DFT results

Within PET-MAD-S 1.6 (machine-learned potential), coesite (SiO₂) (C2/c) ((010) plane strained biaxially by -0.8%) is found to have an energy relative to the unstrained cell of 1.066 meV/atom and a mean in-plane stress, positive in tension of -1.871 GPa. Zn₂Ag₂Sr₃As₄ (P3̄m1) was studied in PET-OMAD-S (machine-learned potential), where its shear modulus (Hill average) equals 31.81 GPa, its Young's modulus (Hill average) equals 80.10 GPa, its elastic constant C11 equals 115.8 GPa, its elastic constant C12 equals 40.91 GPa, its elastic constant C13 equals 31.52 GPa and its elastic constant C33 equals 73.98 GPa. Within r2SCAN, orthorhombic WP (+0.75% [010] uniaxial strain) is found to have a longest distance from W to its first shell of neighbours of 2.556 Å and a mean transverse strain of -0.159 %. Pd₂LaSbAs (P4/nmm) was studied in r2SCAN, where its volume equals 21.4 Å³ per atom. GeV₂C₂Sn (I4̄m2) was studied in PBEsol, where its density of states within about 0.2 eV of the Fermi level equals 0.735 states/eV per atom, its spin polarisation near the Fermi level equals 61.15 % and its largest spin moment on one atom equals 1.157 μB. Within PET-MAD-S 1.6 (machine-learned potential), Li₅Cd (P6̄2m) is found to have a bulk modulus of 19 GPa. RuPtCu2Al2 (Fmm2) was studied in vdW-DF-C09, where its density of states within about 0.2 eV of the Fermi level equals 0.526 states/eV per atom. Within rVV10, C6H14Te5 (C2) (at 3 GPa) (remark: doubtful) is found to have a mean electron mass of 0.64 electron masses. Within PBEsol, Ta5Pd2 (I4/mmm) (+3.6% uniaxial strain along [100]) is found to have a volume of 16.9 Å³ per atom. MoS₂ (P4₂/mnm) was studied in HLE17, where its density of states within about 0.2 eV of the Fermi level equals 0.723 states/eV per atom. Within HISS, C₈H₆N₂O₂S₄ (P1̄) (external pressure of 1.5 GPa) is found to have a calculated band gap of 1.92 eV. Within MACE-MPA-0 (machine-learned potential), TiMnF₆ (R3̄) is found to have a shear modulus (Hill average) of 17.74 GPa, a Young's modulus (Hill average) of 44.89 GPa, an elastic constant C11 of 55.03 GPa, an elastic constant C12 of 9.37 GPa, an elastic constant C13 of 25.75 GPa and an elastic constant C33 of 60.77 GPa. A sheet of SnGeSe4 was studied in vdW-DF-cx, where its calculated smallest direct gap equals 0.356 eV. Within r2SCAN+rVV10, Ge₃Sb₂Se₃Te₃ (R3m) is found to have a density of states within about 0.4 eV of the Fermi level of 0.219 states/eV per atom. Within r2SCAN, C₄H₇I₂NS₂ (Cc) (uniaxial strain ∥ [010]: +2.4%, transverse dimensions constant) is found to have a lowest optical phonon at the zone centre (negative if imaginary) of 23.05 cm⁻¹, a mean electronic relative permittivity of 3.505 and a long-wavelength refractive index (mean over directions) of 1.872. Within HSE06, MnNiCa₃O₆ (R3̄c) ((112̄0) plane strained biaxially by -2.4%) (remark: not the ground state) is found to have a calculated band gap of 4.05 eV. Hf3Zr3GeSi2 (P-62m) was studied in r2SCAN, where its calculated band gap equals 0.00 eV. Cr2TaNbC4 (P2/m) was studied in r2SCAN, where its volume equals 10.2 Å³ per atom. Within PET-OMat-S (machine-learned potential), Pd₆MnTa (P4/mmm) is found to have an energy of formation of -0.42 eV per atom. Within HSEsol, Al₄Cu₂Ru (Cmmm) is found to have a density of states within about 0.2 eV of the Fermi level of 0.216 states/eV per atom, a Poisson's ratio (Hill average) of 0.237, a longitudinal speed of sound in a polycrystal of 6.892 km/s, a transverse speed of sound in a polycrystal of 4.046 km/s and an elastic Debye temperature of 552.9 K. Within HSEsol, L21-AlNi₂Ti is found to have a density of states within about 0.2 eV of the Fermi level of 0.614 states/eV per atom and a mean Fermi velocity of 3.869 10⁵ m/s. SnZrHf₂S₈ (P1) (external pressure of 1.5 GPa) was studied in HSE06+D3(BJ), where its calculated band gap equals 1.28 eV. Within GLLB-SC, Ti3Si5C8 (P3m1) is found to have a calculated band gap of 1.68 eV. SnIn₇Pt₄Rh₂ (Pm) (-0.8% [100] uniaxial strain) was studied in PBEsol, where its density of states within about 0.4 eV of the Fermi level equals 0.487 states/eV per atom, its energy relative to the unstrained cell equals 0.143 meV/atom and its uniaxial stress, positive in tension equals -0.183 GPa. In₃Pd₂Y (P6/mmm) was studied in PET-OMAD-S (machine-learned potential), where its bulk modulus equals 99 GPa. Ca₄Ba₂Si₃GeO₁₄ (Pm) was studied in r2SCAN, where its mean electron mass equals 0.48 electron masses. PdCo₇ (P6̄m2) was studied in BEEF-vdW (remark: doubtful: it includes the strain energy of another functional's geometry), where its energy of formation equals 0.05 eV per atom. CaPt2AlGa (P4/nmm) was studied in PBEsol, where its density of states within about 0.2 eV of the Fermi level equals 0.397 states/eV per atom, its shear modulus (Hill average) equals 40.07 GPa, its Young's modulus (Hill average) equals 108.2 GPa, its elastic constant C11 equals 145.8 GPa, its elastic constant C12 equals 103.4 GPa and its elastic constant C13 equals 99.71 GPa. KLuFeCl6 (P312) was studied in HSE06, where its largest spin moment on one atom equals 3.664 μB. SiTe2 (Pa-3) (+0.8% uniaxial strain along [111]) was studied in HSE06, where its calculated band gap equals 0.00 eV. Within PBEsol, Al₄Cu₃Co (P4/mmm) is found to have a density of states within about 0.2 eV of the Fermi level of 0.333 states/eV per atom, a spin polarisation near the Fermi level of -8.26 % and a largest spin moment on one atom of 0.287 μB. Within MACE-MPA-0 (machine-learned potential), Cr₉Hf₂Sc (R3̄m) (remark: without LO-TO splitting) is found to have a top optical phonon of 286 cm⁻¹.